- Bi3 Ge2 Sb3 Se12 Sn1, two-dimensional structure: revPBE (remark: doubtful: it includes the strain energy of another functional's geometry) mixing enthalpy ΔH_mix with respect to GeBiSbSe4 and SnBiSbSe4 in the same 2D structure -1.854 meV/atom